DFT results

- surface reaction COOH_ads → CO$_{2}$_ads + H_ads on IrAl(110), Al/Ir termination: harmonic transition-state theory on RPBE//rev-vdW-DF2 log10 of the rate constant of the forward reaction in s⁻¹ at 200 °C 4.8, log10 of the rate constant of the forward reaction in s⁻¹ at 300 °C 6.2, log10 of the rate constant of the forward reaction in s⁻¹ at 400 °C 7.2, log₁₀(k_−1/s⁻¹), reverse step, per site with θ = 1 for each reacting adsorbate, T = 300 °C 7.0
- reaction Rh(EtCp)(chd)* → Rh(cyclo[C(CHCH3)CHCHCHCH])(chd)* + H* on Rh(111) precovered with 10.2 H per nm², 1.57 nm² cell, chd: 1,3-cyclohexadiene: harmonic transition-state theory on RPBE//rev-vdW-DF2 (remark: may be too fast, as any rise to the separated fragments isn't counted; the reactant is unbound in this method, so this means little) log10 of the rate constant of the forward reaction in s⁻¹ at 200 °C 4.6, log10 of the rate constant of the forward reaction in s⁻¹ at 300 °C 6.1, log10 of the rate constant of the forward reaction in s⁻¹ at 400 °C 7.1
- dissociation step c-CH(SiI)CHCHCHCH(ad) → c-C5H5(ad) + SiI(ad) on the Si-terminated (011) facet of PtSi (axis convention b < a < c): harmonic transition-state theory on RPBE//rev-vdW-DF2 log10 of the rate constant of the forward reaction in s⁻¹ at 200 °C 7.6, log10 of the rate constant of the forward reaction in s⁻¹ at 300 °C 8.7, log10 of the rate constant of the forward reaction in s⁻¹ at 400 °C 9.5, log₁₀(k_−1/s⁻¹), reverse step, per site with θ = 1 for each reacting adsorbate, T = 300 °C 9.9
- reaction AlH2(N(CH3)2)* → AlH2* + N(CH3)2* on Al-terminated γ-TiAl(110): harmonic transition-state theory on rev-vdW-DF2 (remark: this method missed its lab check on barriers) log10 of the rate constant of the forward reaction in s⁻¹ at 200 °C 4.8, log10 of the rate constant of the forward reaction in s⁻¹ at 300 °C 6.3, log10 of the rate constant of the forward reaction in s⁻¹ at 400 °C 7.4, log₁₀(k_−1/s⁻¹), reverse step, per site with θ = 1 for each reacting adsorbate, T = 300 °C 8.7, log10 of the reactive sticking coefficient at 300 °C 0.0
- reaction W((CH3)3CN)2(N(CH3)2)2* → W((CH3)3CN)2(N(CH3)2)* + N(CH3)2* on Si-terminated tetragonal WSi2(112): harmonic transition-state theory on rev-vdW-DF2 (remark: this method missed its lab check on barriers) log10 of the rate constant of the forward reaction in s⁻¹ at 200 °C 7.0, log10 of the rate constant of the forward reaction in s⁻¹ at 300 °C 8.1, log10 of the rate constant of the forward reaction in s⁻¹ at 400 °C 8.9, log₁₀(k_−1/s⁻¹), reverse step, per site with θ = 1 for each reacting adsorbate, T = 300 °C -6.7, log10 of the reactive sticking coefficient at 300 °C 0.0
- reaction Ni(CH2CHCH2)(Cp)* + O* → Ni(CH2CHCH)(Cp)* + OH* on Ni(111): harmonic transition-state theory on RPBE//rev-vdW-DF2 common logarithm of the rate constant of the forward reaction in s⁻¹ per site, at 200 °C and unit coverages 3.9, common logarithm of the rate constant of the forward reaction in s⁻¹ per site, at 300 °C and unit coverages 5.4, common logarithm of the rate constant of the forward reaction in s⁻¹ per site, at 400 °C and unit coverages 6.5, log₁₀(k_−1/s⁻¹), reverse step, per site with θ = 1 for each reacting adsorbate, T = 300 °C -3.1
- Mo(H$_{2}$O)(NH$_{2}$)* → Mo(NH$_{2}$)* + H$_{2}$O* on the Mo/N-terminated β-Mo$_{2}$N(001) surface: harmonic transition-state theory on rev-vdW-DF2 (remark: this method missed its lab check on barriers; the saddle is mainly another motion than the bond's breaking) log10 of the rate constant of the forward reaction in s⁻¹ at 200 °C 6.2, log10 of the rate constant of the forward reaction in s⁻¹ at 300 °C 7.5, log10 of the rate constant of the forward reaction in s⁻¹ at 400 °C 8.4, log₁₀(k_−1/s⁻¹), reverse step, per site with θ = 1 for each reacting adsorbate, T = 300 °C 9.1
- dissociation of adsorbed CH$_{3}$C into adsorbed CH$_{2}$C and H on Mo(321): harmonic transition-state theory on RPBE//rev-vdW-DF2 log10 of the rate constant of the forward reaction in s⁻¹ at 200 °C 10.9, log10 of the rate constant of the forward reaction in s⁻¹ at 300 °C 11.2, log10 of the rate constant of the forward reaction in s⁻¹ at 400 °C 11.5, log₁₀(k_−1/s⁻¹), reverse step, per site with θ = 1 for each reacting adsorbate, T = 300 °C 6.3